Calculated properties

Calculations on a free-standing (001) slab of tetragonal (P42/nmc) HfO₂ with 6 cation layers (orientation referred to a 3.6 Å × 3.6 Å × 5.2 Å cell, in-plane strain ε_xx = ε_yy = -3%, uncovered faces) with r2SCAN+rVV10 (remark: not checked against measurements) yield a mean effective coordination number CN_eff for cation plane 1 from the top surface and its counterpart from the bottom surface of 4.7, a mean effective coordination number CN_eff for cation plane 2 from the top surface and its counterpart from the bottom surface of 5.9 and a mean effective coordination number CN_eff for cation plane 3 from the top surface and its counterpart from the bottom surface of 6.3.
With r2SCAN+rVV10, we obtain for an unsupported 4-cation-layer (111) slab cleaved from ferroelectric o-ZrO₂ (Pca21) (spontaneous polarization along c, positive termination gains 1 F⁻ and negative termination has 1 O swapped for F, both per 46 Å²) (remark: not checked against measurements) an effective CN in cation plane 1, counted from the surface toward which the polarization points of 5.8, an effective CN in cation plane 2, counted from the surface toward which the polarization points of 6.7, an effective CN in cation plane 3, counted from the surface toward which the polarization points of 6.7 and an effective CN in cation plane 4, counted from the surface toward which the polarization points of 5.8.
With r2SCAN+rVV10, we obtain for an unsupported 8-cation-layer (101) slab cleaved from ferroelectric o-Hf₀.₅Zr₀.₅O₂ (Pca21) (alternating hafnium and zirconium planes, polar direction c, 1 by 2 cell of area 74 Å² in which the positive face gains 3 F⁻ and the negative face has 3 O replaced by F) (remark: not checked against measurements) an effective CN in cation plane 1, counted from the surface toward which the polarization points of 5.1, an effective CN in cation plane 2, counted from the surface toward which the polarization points of 6.6, an effective CN in cation plane 3, counted from the surface toward which the polarization points of 6.8, an effective CN in cation plane 4, counted from the surface toward which the polarization points of 6.8, an effective CN in cation plane 5, counted from the surface toward which the polarization points of 6.7 and an effective CN in cation plane 6, counted from the surface toward which the polarization points of 6.6.